Simulation summary

CaF2-type Ga<sub>2</sub>Pt, temperature: 300, mass of: Pt, mass: 106.4; Boltzmann equation in r2SCAN, with Pt's mass set to 106.4 (remark: without scattering by electrons; metallic, and in good metals electrons carry most of the heat; the lattice part leaves out scattering by electrons, so may be too high); lattice thermal conductivity along b at 300 K by the Boltzmann equation in r2SCAN, with one element's mass changed 4.91 W/(m K); lattice thermal conductivity along c at 300 K by the Boltzmann equation in r2SCAN, with one element's mass changed 4.91 W/(m K)
Cu2InS3 (Cc), temperature: 300, mass of: In, mass: 63.5; Boltzmann equation in r2SCAN, with In's mass set to 63.5 (remark: without scattering by electrons; metallic, and in good metals electrons carry most of the heat; the lattice part leaves out scattering by electrons, so may be too high); lattice thermal conductivity along b at 300 K by the Boltzmann equation in r2SCAN, with one element's mass changed 14.96 W/(m K); lattice thermal conductivity along c at 300 K by the Boltzmann equation in r2SCAN, with one element's mass changed 16.35 W/(m K)